Computed values

[r2SCAN on r2SCAN+rVV10 geometries] substrate-free HfO₂ film 6 cation layers thick, cut parallel to the (101) plane of the tetragonal P42/nmc crystal, indexed on a 3.6 × 3.6 × 5.2 Å cell, bare, doped with 1 La for Hf and 1 F for O per 45 Å² cell, dopants in the outermost cation layer (remark: the same calculation in r2SCAN+rVV10 missed its lab check; the doped film is only metastable; the doped film is only metastable with the dopants in the middle): segregation energy from the film's middle (negative if favorable) = -2.215 eV per La
[r2SCAN+rVV10] substrate-free ZrO₂ film 6 cation layers thick, cut parallel to the (101) plane of the tetragonal P42/nmc crystal, indexed on a 3.6 × 3.6 × 5.2 Å cell, bare, doped with 1 La for Zr and 1 interstitial H per 45 Å² cell, dopants in the second cation layer (remark: this method missed its lab check): segregation energy from the film's middle (negative if favorable) = -0.338 eV per La